Calculated properties

- K4Ta3BiO12 in Im-3m, neutral O vacancy (next to 2 Ta), 40-atom cell, from the pure elements: PBEsol (remark: doubtful: the cell's symmetry or starting geometry may have kept it from a lower structure) formation enthalpy 3.42 eV
- LiAgCl$_2$ in P$\bar{4}$m2, #115, V$_{Cl}^{0}$, 32 atoms per supercell, pure elements as reference: MACE-MPA-0 (machine-learned potential) formation enthalpy 2.86 eV
- SrIn5 in F-43m, neutral In interstitial, 24-atom cell, In-rich: r²SCAN+rVV10 (remark: doubtful) formation enthalpy 0.03 eV
- Zr3SiO8 in I-42m, neutral Zr vacancy (4-fold site), 24-atom cell, from the pure elements: HSE06 (remark: doubtful: it includes the strain energy of another functional's geometry) formation enthalpy 16.92 eV
- Co3C2Se2O10 in C2/m, neutral Co-on-Se antisite, 34-atom cell, from the pure elements: PBEsol formation enthalpy 0.28 eV
- In$_3$N$_2$P in P1, #1, P$_{i}^{0}$, 24 atoms per supercell, pure elements as reference: rev-vdW-DF2 (remark: doubtful: it includes the strain energy of another functional's geometry) formation enthalpy 2.40 eV
- Sc$_2$InN$_3$ in C2/c, #15, V$_{Sc}^{0}$ (site 1 of 2), 36 atoms per supercell, pure elements as reference: r²SCAN+D3(BJ) formation enthalpy 10.19 eV
- SnGe$_6$S$_3$Te$_4$ in Cm, #8, V$_{Ge}^{0}$ (3-fold site), 28 atoms per supercell, pure elements as reference: PBEsol formation enthalpy 0.50 eV
- Ba$_2$ZnSe$_3$ in Pnma, #62, V$_{Se}^{0}$ (site 3 of 3), 48 atoms per supercell, pure elements as reference: vdW-DF-cx (remark: doubtful: it includes the strain energy of another functional's geometry) formation enthalpy 4.27 eV
- GeSiN$_2$O in Pmm2, #25, Si$_{Ge}^{0}$, 40 atoms per supercell, pure elements as reference: HSE06 formation enthalpy -2.87 eV
- Pt$_2$Ni$_2$Cu$_2$Al$_9$ in P3m1, #156, V$_{Pt}^{0}$ (site 1 of 2), 45 atoms per supercell, pure elements as reference: SevenNet-0 (machine-learned potential) formation enthalpy 2.97 eV
- Zr$_2$BiO$_2$ in I4/mmm, #139, V$_{Bi}^{0}$, 25 atoms per supercell, pure elements as reference: WC (remark: doubtful: it includes the strain energy of another functional's geometry) formation enthalpy 2.69 eV
- Sc$_2$HfN$_3$ in P$\bar{3}$m1, #164, C$_{i}^{0}$, 24 atoms per supercell, pure elements as reference: BLYP (remark: doubtful: it includes the strain energy of another functional's geometry) formation enthalpy 5.72 eV
- TiPt4Se10 in P-3m1, neutral Pt vacancy (site 1 of 2), 45-atom cell, from the pure elements: HSE06+D3(BJ) (remark: doubtful: it includes the strain energy of another functional's geometry) formation enthalpy 4.35 eV
- Sn5S6Se4 in P3m1, neutral Sn vacancy (site 1 of 5), 45-atom cell, from the pure elements: r²SCAN+D3(BJ) formation enthalpy 5.69 eV
- Ga$_4$Al$_2$PAs$_5$ in R3, #146, V$_{Al}^{0}$ (site 2 of 2), 48 atoms per supercell, pure elements as reference: PET-OMat-S (machine-learned potential) formation enthalpy 3.36 eV